{"formula": "OH-terminated amorphous SiO2 (4.1 OH nm⁻²)", "case": "reaction O-H* + RuO4 → O-RuO3(OH)* at a full inhibitor layer of butyl(dimethylamino)dimethylsilane (bound by SiMe2(nBu)(NMe2) + H* → SiC6H15* + C2H7N; 2.1 per nm²), less one molecule per cell,, 1.45 nm² cell", "xc": "optB88-vdW//r2SCAN+rVV10", "remark": "not checked against measurements; one patch of a glass that a learned potential made; the slab has a lower form", "transition-state energy (relative to the separated reactants) [eV]": 0.94, "activation barrier (from the adsorbed state) [eV]": 1.53, "shift of the transition-state energy by the inhibitor (inhibited less uninhibited surface, each at its best site) [eV]": 0.41, "reaction energy (from the separated reactants to the adsorbed products) [eV]": 0.80}